DFT results

At the r2SCAN with HSE06's shift level, Sn₀.₆₄In₀.₃₁Ga₀.₀₅O₁.₈₂ glass (remark: a learned potential made the glass) shows a refractive index at 633 nm of 2.085.